DFT results

Within rev-vdW-DF2, NO/NiSi(010), clean surface, Pnma setting (b shortest) (coverage 0.89 per nm², intact) (remark: the thin slab distorts; the surface is metastable, as it has a lower form; at best metastable, as a reacted form is lower in r2SCAN+rVV10) is found to have a shortest bond length between an O atom of the adsorbate and an Si atom of the surface of 1.71 Å.
Within rev-vdW-DF2, CO2 adsorbed on CoSi2(110) exposing both Co and Si atoms is found to have a closest O(ads)–Si(surf) contact of 1.84 Å, a closest C(ads)–Co(surf) contact of 1.86 Å, a closest C(ads)–Si(surf) contact of 2.29 Å and an adsorbate O–C bond length of 1.32 Å.
Within r²SCAN+rVV10, Si(nPr)(OMe)3 adsorbed on dried amorphous SiO2, with strained, exposed Si and 1.4 free OH per nm² (coverage 0.69 per nm², intact) (remark: one small patch, and a learned potential made the glass; the surface is metastable, as it has a lower form) is found to have a shortest bond length between an O atom of the adsorbate and an Si atom of the surface of 1.75 Å, a shortest bond length between an Si atom of the adsorbate and an O atom of the surface of 1.70 Å, a largest Si-O bond length change upon adsorption of 0.277 Å and a largest C-O bond length change upon adsorption of 0.027 Å.